Crystal & Symmetry & Case & Theory & Remark & Result \\
\hline
the gas-phase dissociative electron attachment e⁻ + GaH(NH2)2 → Ga(NH2)2⁻ + H & - & - & PBE0-D3(BJ)//ωB97X-D3(BJ) & not checked against measurements & thermochemical threshold at 0 K 2.06 eV \\
zinc-blende SiGe & - & substitutional N impurity at the Si site, ordered compound, not a random alloy, M$_{tot}$(q = +1) = 0 μB, M$_{tot}$(q = 0) = 1 μB & hybrid DFT (HSE06) & - & mass-weighted displacement ΔQ between charge states +1 and 0 0.68 amu^½ Å; max. atomic displacement, +1/0 0.02 Å \\
bcc Mo(110) / 7 atomic planes of N-terminated WC-type TaN(0001) / bcc Mo(110) junction & - & bottom-up, matched 15:14:15 in-plane cells, ≤ 0.9% lattice strain, aligned close-packed directions & DFT (r2SCAN) & this method missed its lab check; an idealized interface & adhesion energy between the TaN and the upper Mo 5.26 J/m² \\
SiO$_2$(101) (α-cristobalite, 4.9 single Si-OH/nm²) & - & ordered monolayer of the silanetriol C11H24O3Si (O-H* + R-Si(OH)3 → O-Si(OH)2R* + H2O, R = undec-10-enyl) & rev-vdW-DF2 & this kind of calculation missed its lab check; the silanes aren't cross-linked & energetically most favourable coverage on a per-molecule basis, of 2.45 and 4.9 2.45 molecules/nm² \\
the gas-phase dissociative ionization e⁻ + InFCl → InF + Cl⁺ + 2 e⁻ & - & - & CCSD(T)//ωB97X-D3(BJ) & not checked against measurements & thermochemical threshold at 0 K 14.53 eV \\
Mo$_3$NiB$_3$ & Cmcm, #63 & structure optimized with r2SCAN, axes chosen so that c > b > a & PBEsol + Boltzmann transport with a constant relaxation time & the same calculation in r2SCAN missed its lab check on Hall coefficients for a constant mean free path & ordinary low-field Hall coefficient R$_H$ for B ∥ a at 295 K (negative for electrons) -2.58 ×10⁻¹⁰ m³/C; ordinary Hall effect (OHE) coefficient in a weak b-axis magnetic field at 295 K (negative for electrons) -1.72 ×10⁻¹⁰ m³/C; ordinary part of the weak-field Hall coefficient at 295 K for H//c (R$_H$ < 0 if electron-like) -4.34 ×10⁻¹⁰ m³/C; ordinary Hall effect (OHE) coefficient averaged over orientations at 295 K (weak field, negative for electrons) -2.88 ×10⁻¹⁰ m³/C \\
bare Ru(0001) & - & F atom (bonded to C, and to Ru of the surface) of intact adsorbed CF2, coverage 0.99 per nm² & r2SCAN+rVV10 & - & internuclear distance of the fluorine-carbon bond 1.43 Å; fluorine–ruthenium bond distance to the surface 2.38 Å; height z (z = 0 at the top heavy atom of the adsorbate-free surface) 2.2 Å \\
near-interfacial oxygen vacancy in the GeO$_2$/Ge(001) system & - & 3.5 Å from interface 2 in a-GeO$_2$, coordinated by 2 Ge & hybrid DFT (HSE06) & one site in one model; one charge is only metastable; this method missed its lab check; includes rebonding & charge transition level above the Ge VBM for -1 → 0, at the fixed geometry of the initial charge state -0.03 eV; structural relaxation energy after vertical charging, q = -1 to q = 0 0.98 eV; mass-weighted displacement ΔQ between charge states 0 and -1 10.0 amu^½ Å \\
dissociative attachment process e + CClBrI → Br⁻ + CClI in the gas phase & - & - & r2SCAN-D4//ωB97X-D3(BJ) & not checked against measurements & thermochemical threshold at 0 K -0.81 eV \\
amorphous indium zinc oxide with an atomic In:Zn ratio of 1:1 & - & O atom (of a hydroxyl; neighbours Zn at 2.06 Å (which has 4 O), In at 2.30 Å (6 O), In at 2.37 Å (6 O); H at 0.970 Å; 0.97 Å from the defect) at interstitial H (charge -1; as a hydroxyl; nearest metals Zn at 2.7 Å, In at 2.7 Å, In at 2.8 Å, Zn at 2.8 Å and In at 3.0 Å) & LAK ΔSCF on r2SCAN geometries & a learned potential made the glass; it may ionize in a larger cell; metals trap two of the electrons, and in HSE06 such forms are almost never as stable as charge +1; includes a lasting rearrangement of the glass; without the cell's charged background, about 0.2 eV higher per unit of positive charge & O 1s chemical shift in binding energy, referenced to the average of all O sites in the defect-free film 1.66 eV \\
cubic SiC (3C, F-43m) with 3.12% of the silicon atoms replaced by tin (1.5×10²¹ cm⁻³) & - & neutral dopants in a periodic supercell, undoped r2SCAN lattice parameters, without SOC & HSE06 on r2SCAN geometries & not checked against measurements & dopant-induced VB edge shift (host-core reference) 0.018 eV; unfolded weight at the valence band edge E$_v$ 94 %; Sn contribution to the valence band maximum 3.1 %; ΔE$_{CBM}$ (doped minus undoped, host cores aligned) 0.013 eV; Bloch character retained by the conduction band edge 98 %; atom-projected weight of Sn at the conduction band edge E$_C$ 4.2 % \\
perovskite-phase BaTiO$_3$ with 2 yttrium substituted for titanium and 1 oxygen vacancy for every 8 formula units & - & stress-free P1 cell, most stable ordering found, pseudocubic frame with a ≤ b ≤ c, single-domain state at 0 K, strain held fixed & r2SCAN+rVV10 with PBEsol's Born charges and ε∞ & this method missed its lab check & differential permittivity along c averaged over fields from −1 to +1 MV/cm 25.7; change in c-axis polarization on applying 1 MV/cm along c with the stiffer polarity 2.14 μC/cm²; stored energy density at 1 MV/cm along c (stiffer field polarity) 1.06 J/cm³; induced polarization P$_{ind}$ at E = 1 MV/cm (along c, softer polarity) 2.24 μC/cm²; c-axis energy storage density (ESD) at 1 MV/cm for the softer polarity 1.12 J/cm³ \\
NH$_3$ adsorbed on the clean InP(110) surface & - & coverage 0.68 × 10¹⁴ cm⁻², molecular state & RPA@PBEsol//r2SCAN+rVV10 & this method missed its lab check & energy of adsorption, negative when adsorption is favorable -1.10 eV \\
BCl$_3$/β-Mo$_2$N(001) adsorption system, bare surface & - & coverage 0.69 × 10¹⁴ cm⁻², molecular state & r2SCAN+rVV10 & the surface is metastable, as it has a lower form; at best metastable, as a reacted form is lower in r2SCAN+rVV10 & shortest Cl(adsorbate)-Mo(surface) bond length 2.54 Å; shortest B(adsorbate)-Mo(surface) bond length 2.24 Å; largest B-Cl bond length change, adsorbed minus free molecule 0.174 Å \\
[Al(CH$_3$CH(CH$_2$)CH$_3$)2(Me-amd)] adsorbed on a (110)-oriented NiAl substrate with a mixed Al/Ni terminating layer & - & Me-amd: N,N'-dimethylacetamidinate & r2SCAN+rVV10//rev-vdW-DF2 & the same calculation in rev-vdW-DF2 missed its lab check on binding energies & harmonic ΔG$_{ads}$ at 200 °C, 10 Pa 0.03 eV; harmonic ΔG$_{ads}$ at 300 °C, 10 Pa 0.38 eV; harmonic ΔG$_{ads}$ at 400 °C, 10 Pa 0.72 eV \\
scission of a ring bond in cyclo[CCCH(O)CHCHCH]*, yielding CHCHCHCCCHO*, on Rh(211) & - & - & harmonic transition-state theory on optB88-vdW//rev-vdW-DF2 & the same calculation in rev-vdW-DF2 missed its lab check on barriers & 200 °C forward rate constant, log10(k/s⁻¹) 5.3; 300 °C forward rate constant, log10(k/s⁻¹) 6.8; 400 °C forward rate constant, log10(k/s⁻¹) 7.8; log10 of the reverse rate constant in s⁻¹ at 300 °C 3.6 \\
gaseous CuCl & - & - & PBE0-D3(BJ) & - & Cu-Cl bond distance, center to ligand 2.050 Å; IAO partial charge of the central Cu atom 0.60 e; QTAIM atomic charge q(Cu) at the central atom 0.56 e \\
SiF$_3$⁻ + Cl dissociation channel of isolated SiF$_3$Cl⁻ & - & - & ωB97M-V//ωB97X-D3(BJ) & not checked against measurements & dissociation energy at 0 K 2.65 eV \\
Rh2Si & Pnma & (010) surface, axes: 5.5 × 3.9 × 7.4 Å & rev-vdW-DF2 & not checked against measurements & workfunction 5.1 eV \\
zinc blende AlN with Zn on 4.17% of the cation sites and Zr on 4.17% of the cation sites & - & stress-free, one quasi-random Al44Zn2Zr2N48 cell & r2SCAN+rVV10 & not checked against measurements & a lattice parameter 4.401 Å \\
conversion of aqueous [Co(H$_2$O)$_6$]²⁺ to [Co(CHO$_2$)(H$_2$O)$_5$]⁺ by uptake of CHO$_2$⁻ and loss of H$_2$O & - & ligand, in any protonation state: formate & PBE0-D3(BJ)/SMD//B3LYP-D4 with no outer waters & the same calculation in ωB97M-V/SMD missed its lab check; the method's mean absolute error on like measurements is 8.8 log units & log K for binding at 25 °C 6.5 \\
gas-phase dissociative ionization e⁻ + Ta(OMe)2 → Ta(OMe)⁺ + OCH3 + 2 e⁻ & - & - & PBE0-D3(BJ)//ωB97X-D3(BJ) & not checked against measurements; a ground state's spin is unsure & thermochemical threshold at 0 K 11.60 eV \\
V_Mo+H_ad defect complex in freestanding 2H-MoSe$_2$ (monolayer) & - & - & hybrid DFT (HSE06) & such sites, shapes and spins missed their lab check & net spin magnetic moment (q = +1) 2 μB; separation between the H atom and its closest neighbour, Se, for q = +1 1.48 Å; Δz of H above the outermost atomic plane (q = +1) 1.20 Å; H Bader charge, charge state +1 -0.08 e; net spin magnetic moment (q = 0) 3 μB; separation between the H atom and its closest neighbour, Se, for q = 0 1.48 Å \\
gaseous WCl5(NHMe2) & - & name: pentachloro(dimethylamine)tungsten & r2SCAN-D4//ωB97X-D3(BJ) & not checked against measurements & VIE 7.79 eV; adiabatic ionization potential 7.70 eV; vertical EA 2.63 eV; electron affinity E(optimized neutral) − E(optimized anion) 2.92 eV; vertical electron detachment energy of the anion 3.06 eV \\